{"compound": "Si(100)-(2×1), with one H on each dimer atom, carrying the product of Ru(PhEt)(Et-chd) → Ru(PhEt)* + Et-chd", "system": "reaction RuH(PhEt)* + H2 → RuH(H2)* + PhEt, 1.18 nm² cell, gas at 10 Pa", "method": "transition-state theory on HSE06-D3(BJ)//r2SCAN+rVV10", "remark": "not checked against measurements; a lower path may exist; the adsorbed product is no minimum; the precursor's own reaction is doubtful; the products lie above the transition state", "log10(r_net / s⁻¹) per site at 150 °C, competing reactions neglected": -11.8, "log10(r_net / s⁻¹) per site at 250 °C, competing reactions neglected": -8.0, "log10(r_net / s⁻¹) per site at 350 °C, competing reactions neglected": -5.5, "log10(r_net / s⁻¹) per site at 450 °C, competing reactions neglected": -3.9}
{"compound": "AlN(0001), with NH2 on three in four of the top Al atoms and NH3 on the rest, carrying the product of N-H* + MoCp2H2 → N-MoH2(C5H5)* + CpH", "system": "reaction MoH2(C5H5)* + H2 → MoH3* + CpH, 1.00 nm² cell, gas at 10 Pa", "method": "transition-state theory on HSE06-D3(BJ)//r2SCAN+rVV10", "remark": "not checked against measurements; a higher saddle may lie on the way; a spin crossing wasn't calculated; the polar slab has an unscreened field; the precursor's own reaction is doubtful; the product can fall back, so it assumes a further step that takes 1 s", "log10(r_net / s⁻¹) per site at 150 °C, competing reactions neglected": -13.7, "log10(r_net / s⁻¹) per site at 250 °C, competing reactions neglected": -10.9, "log10(r_net / s⁻¹) per site at 350 °C, competing reactions neglected": -8.7, "log10(r_net / s⁻¹) per site at 450 °C, competing reactions neglected": -7.2}
{"compound": "amorphous HfO2 surface bearing 6.7 OH groups per nm²", "system": "reaction Hf(NMe2)4 → HfC8H24N4(H)* (in which the surface's O-H bond parts, with what it took from the surface in brackets; Hf(NMe2)4 = tetrakis(dimethylamido)hafnium) at a full inhibitor layer of butanoic acid (bound by nPrCOOH + OH* → C4H7O2* + H2O; 5.0 per nm²), 1.19 nm² cell", "method": "r2SCAN+rVV10", "remark": "not checked against measurements; a higher saddle may lie on the way; a surface atom is drawn up, over an unknown barrier; an unconfirmed saddle; one patch of a glass that a learned potential made", "apparent activation energy relative to the separated reactants [eV]": 2.48, "activation energy Ea referenced to the adsorbed state [eV]": 3.18}
{"compound": "bare W-terminated (0001) surface of WC", "system": "reaction Ru(EtCp)2 → C14H17Ru* + H* (by C-H scission; Ru(EtCp)2 = bis(ethylcyclopentadienyl)ruthenium) at a full inhibitor layer of (dimethylamino)trimethylsilane (bound by SiMe3(NMe2) → SiC4H12N* + CH3*; 1.1 per nm²), 0.88 nm² cell", "method": "rev-vdW-DF2//r2SCAN+rVV10", "remark": "not checked against measurements; an unconfirmed saddle; crowded by its periodic images", "activation energy Ea referenced to the adsorbed state [eV]": 0.78}
{"compound": "amorphous TiO2 (4.1 OH/nm²) after the reaction O-H* + Ru(PhEt)(Et-chd) → O-Ru(PhEt)(Et-chd·H)*", "system": "reaction Ru(PhEt)(Et-chd·H)* + H2 → Ru(Et-chd·H)(H2)* + PhEt (with the co-reactant's H-H bond parted), 1.46 nm² cell", "method": "optB88-vdW//r2SCAN+rVV10", "remark": "not checked against measurements; a lower path may exist; an approximate top, which may be no true saddle; one patch of a glass that a learned potential made; the precursor's own reaction is doubtful", "activation energy Ea referenced to the adsorbed state [eV]": 1.18, "apparent activation energy relative to the separated reactants [eV]": 1.04}
{"compound": "bare TiSi2 (C54) (001)", "system": "reaction Ru(acac)3 → C15H20O6Ru* + H* (by C-H scission; Ru(acac)3 = tris(acetylacetonato)ruthenium), 1.57 nm² cell", "method": "rev-vdW-DF2//r2SCAN+rVV10", "remark": "not checked against measurements; other bonds change too; the slab has a lower form", "reaction energy to the adsorbed products, relative to the separated reactants [eV]": -5.44}
{"compound": "(0001) surface of ruthenium with all fcc hollow sites occupied by hydrogen atoms", "system": "reaction Hf(NMe2)4 → Hf(NMe2)3* + NMe2* (Hf(NMe2)4 = tetrakis(dimethylamido)hafnium), 1.01 nm² cell", "method": "optB88-vdW//r2SCAN+rVV10", "remark": "not checked against measurements", "reaction energy to the adsorbed products, relative to the separated reactants [eV]": -0.67}
{"compound": "NiSi(010) (bare, space group Pnma, shortest axis b)", "system": "reaction Hf(NMe2)4 → Hf(NMe2)3* + NMe2* (Hf(NMe2)4 = tetrakis(dimethylamido)hafnium) at a full inhibitor layer of butanethiol (bound by BuSH → C4H9S* + H*; 4.4 per nm²), 1.13 nm² cell", "method": "rev-vdW-DF2//r2SCAN+rVV10", "remark": "not checked against measurements; from a constrained structure, not a true saddle; the slab has a lower form", "apparent activation energy relative to the separated reactants [eV]": 4.03, "ΔETS = ETS(with inhibitor) − ETS(without inhibitor), best site on each surface [eV]": 6.06}
{"compound": "wurtzite CoO(0001) with 5.7 bridging OH per nm² (a model of native cobalt oxide)", "system": "reaction MoO2Cl2 → MoO2Cl* + Cl* at a full inhibitor layer of butylphosphonic acid (bound by BuPO3H2 → PC4H10O3* + H*; 2.8 per nm²), 1.40 nm² cell, gas at 10 Pa", "method": "transition-state theory on r2SCAN+rVV10", "remark": "not checked against measurements; the product can fall back, so it assumes a further step that takes 1 s; with estimated vibrations", "log10(r_net / s⁻¹) per site at 250 °C, competing reactions neglected": -6.0, "log10(r_net / s⁻¹) per site at 400 °C, competing reactions neglected": -7.6, "log10(r_net / s⁻¹) per site at 550 °C, competing reactions neglected": -8.5}
{"compound": "amorphous SiO2 surface bearing 4.1 OH groups per nm²", "system": "bis(N,N'-diisopropylacetamidinato)manganese adsorbed, 1.45 nm² cell", "method": "HSE06-D3(BJ)//r2SCAN+rVV10", "remark": "not checked against measurements; one patch of a glass that a learned potential made; the slab has a lower form", "E_ads of the molecule (negative = bound) [eV]": -1.90}
{"compound": "bare Cu(111)", "system": "tricarbonyl(trimethylenemethane)ruthenium adsorbed on a full inhibitor layer of 1,2,4-triazole (bound by triazole → C2H2N3* + ½ H2; 5.4 per nm²), 1.48 nm² cell", "method": "optB88-vdW//r2SCAN+rVV10", "remark": "not checked against measurements", "E_ads of the molecule (negative = bound) [eV]": -0.58}
{"compound": "disordered RuO2 layer on Ru(0001), with 3.8 OH per nm² (a model of ruthenium's native oxide)", "system": "reaction HfCp(OMe)3 → Hf(OMe)3* + C5H5* (HfCp(OMe)3 = (cyclopentadienyl)trimethoxohafnium), 1.57 nm² cell", "method": "optB88-vdW//r2SCAN+rVV10", "remark": "not checked against measurements; its electronic state is in doubt; one patch of a glass that a learned potential made", "E(adsorbed products) − E(separated reactants), with the surface annealed [eV]": -2.32}